Calculated properties

BaIrRhP2 [I-4m2, #119]
functional: LAK
density of states within about 0.2 eV of the Fermi level: 0.550 states/eV per atom

NbTa2W3 [P4/mmm]
functional: r2SCAN meta-GGA
density of states within about 0.2 eV of the Fermi level: 0.736 states/eV per atom
Drude plasma energy (mean over directions): 7.773 eV
Drude plasma energy (in the basal plane): 7.966 eV
Drude plasma energy (along c): 7.372 eV
resistivity times mean free path, ρλ (mean over directions): 6.595 10⁻¹⁶ Ω m²
resistivity times mean free path, ρλ (in the basal plane): 6.315 10⁻¹⁶ Ω m²

BaLi2AlS4 [I222, #23], with the lattice vectors of BaAg2AlS4
functional: r2SCAN meta-GGA
density of states within about 0.2 eV of the Fermi level: 0.987 states/eV per atom

Rh2CdHg3 [Cmmm, #65]
functional: MS0
density of states within about 0.2 eV of the Fermi level: 0.360 states/eV per atom

W2Al [I4/mcm], on the lattice of Nb2Al
functional: HSE06 hybrid DFT
density of states within about 0.2 eV of the Fermi level: 0.463 states/eV per atom

ReRhCoSi [F-43m]
functional: r2SCAN+rVV10
density of states within about 0.2 eV of the Fermi level: 0.644 states/eV per atom
mean Fermi velocity: 3.431 10⁵ m/s
spin polarisation near the Fermi level: -16.88 %
largest spin moment on one atom: 1.907 μB

WMo3N4 [P-3m1, #164]
functional: r2SCAN meta-GGA
density of states within about 0.2 eV of the Fermi level: 0.343 states/eV per atom

Ti4Zn [I4/mmm, #139], ε_biax = -2.4% in the (100) plane
functional: vdW-DF3-opt2
density of states within about 0.2 eV of the Fermi level: 1.288 states/eV per atom

ZrNbRu2 [Fm-3m, #225]
functional: HSE06 hybrid DFT
density of states within about 0.2 eV of the Fermi level: 0.536 states/eV per atom
mean Fermi velocity: 4.619 10⁵ m/s

Mn3CdN [Pm-3m, #221], with the lattice vectors of Mn3ZnN
functional: GGA-PBEsol
density of states within about 0.2 eV of the Fermi level: 0.824 states/eV per atom
spin polarisation near the Fermi level: -14.86 %
largest spin moment on one atom: 1.167 μB

Cs2AgPbF6 [Fm-3m, #225]
functional: TM
density of states within about 0.2 eV of the Fermi level: 0.153 states/eV per atom

CdCo2P2 [I4/mmm, #139], +1.5% biaxial strain parallel to (100), zero out-of-plane strain
functional: HSE06 hybrid DFT
density of states within about 0.2 eV of the Fermi level: 0.316 states/eV per atom
energy relative to the unstrained cell: 7.114 meV/atom
mean in-plane stress, positive in tension: 5.696 GPa

Co2AlSi [Fm-3m], +1.6% biaxial strain in the (110) plane
functional: vdW-DF2
density of states within about 0.2 eV of the Fermi level: 0.345 states/eV per atom
mean Fermi velocity: 5.364 10⁵ m/s
spin polarisation near the Fermi level: 48.16 %
largest spin moment on one atom: 0.629 μB
energy relative to the unstrained cell: 5.262 meV/atom
mean in-plane stress, positive in tension: 4.350 GPa

Nb2IrPt5 [I4/mmm, #139]
functional: DFT-LDA
density of states within about 0.2 eV of the Fermi level: 0.986 states/eV per atom

La3CuN [P4/mmm, #123]
functional: DFT-LDA
remark: doubtful
density of states within about 0.2 eV of the Fermi level: 0.741 states/eV per atom

SrAg5 [F-43m, #216], under 1.5 GPa pressure
functional: HSE06 hybrid DFT
density of states within about 0.2 eV of the Fermi level: 0.402 states/eV per atom

NiCu3Ga2 [P-3m1, #164]
functional: OFR2
density of states within about 0.2 eV of the Fermi level: 0.515 states/eV per atom

NbCu2 [Immm, #71]
functional: DFT-LDA
density of states within about 0.2 eV of the Fermi level: 0.449 states/eV per atom
mean Fermi velocity: 4.363 10⁵ m/s

W2SiGe [P2/m]
functional: GGA-PBEsol
density of states within about 0.2 eV of the Fermi level: 0.652 states/eV per atom
mean Fermi velocity: 6.692 10⁵ m/s
shear modulus (Hill average): 69.03 GPa
Young's modulus (Hill average): 187.2 GPa
Poisson's ratio (Hill average): 0.356
longitudinal speed of sound in a polycrystal: 4.848 km/s

Hf3VC2Si2 [P3m1, #156]
functional: HSE06 hybrid DFT
density of states within about 0.2 eV of the Fermi level: 0.253 states/eV per atom
spin polarisation near the Fermi level: -2.96 %
largest spin moment on one atom: 1.020 μB

MoMn2Si [Fm-3m, #225]
functional: r2SCAN meta-GGA
density of states within about 0.2 eV of the Fermi level: 0.489 states/eV per atom
mean Fermi velocity: 2.192 10⁵ m/s
shear modulus (Hill average): 141.3 GPa
Young's modulus (Hill average): 363.9 GPa
elastic constant C11: 472.3 GPa
elastic constant C12: 191.1 GPa

Mg2Pd3Zn [P4/mmm, #123]
functional: MS-B86bl
density of states within about 0.2 eV of the Fermi level: 0.266 states/eV per atom

BaPtZn2 [R-3m, #166]
functional: GGA-PBEsol
density of states within about 0.2 eV of the Fermi level: 0.547 states/eV per atom
mean Fermi velocity: 5.083 10⁵ m/s
shear modulus (Hill average): 18.13 GPa
Young's modulus (Hill average): 49.55 GPa
elastic constant C11: 132.8 GPa
elastic constant C12: 67.15 GPa

La3PS2 [Immm], on the lattice of Y3PS2
functional: HSE06 hybrid DFT
density of states within about 0.2 eV of the Fermi level: 0.289 states/eV per atom

delafossite CoPdO2 [R-3m]
functional: AM05
density of states within about 0.2 eV of the Fermi level: 0.175 states/eV per atom
mean Fermi velocity: 4.936 10⁵ m/s

PdCu4Sb [F-43m, #216]
functional: DFT-LDA
density of states within about 0.2 eV of the Fermi level: 0.381 states/eV per atom

LaAgSi [I41md, #109], ε_biax = -1.2% in the (001) plane
functional: GGA-PBEsol
density of states within about 0.2 eV of the Fermi level: 0.773 states/eV per atom
energy relative to the unstrained cell: 2.777 meV/atom
mean in-plane stress, positive in tension: -1.751 GPa

FeNiP [P-62m, #189], +3.6% shear, axes [11-20] and [0001]
functional: GGA-PBEsol
density of states within about 0.2 eV of the Fermi level: 0.622 states/eV per atom
spin polarisation near the Fermi level: -69.92 %
largest spin moment on one atom: 1.300 μB
energy relative to the unstrained cell: 5.366 meV/atom
shear stress: 4.508 GPa

IrIn6 [P4/mmm, #123], ε_biax = -3% in the (110) plane
functional: GGA-PBEsol
density of states within about 0.2 eV of the Fermi level: 0.434 states/eV per atom
mean in-plane stress, positive in tension: -2.240 GPa

Zr3IrAu2Zn3 [P-62m, #189]
functional: DFT-LDA
density of states within about 0.2 eV of the Fermi level: 0.647 states/eV per atom

Sc2RuPt [P4/mmm, #123], ε_biax = +1% in the (100) plane
functional: DFT-LDA
remark: doubtful
density of states within about 0.2 eV of the Fermi level: 0.249 states/eV per atom
mean Fermi velocity: 5.091 10⁵ m/s

ScPdCdZn [F-43m], on the lattice of ScPdAuZn
functional: GGA-PBEsol
density of states within about 0.2 eV of the Fermi level: 0.551 states/eV per atom
mean Fermi velocity: 5.486 10⁵ m/s
Drude plasma energy (mean over directions): 5.322 eV
resistivity times mean free path, ρλ (mean over directions): 10.25 10⁻¹⁶ Ω m²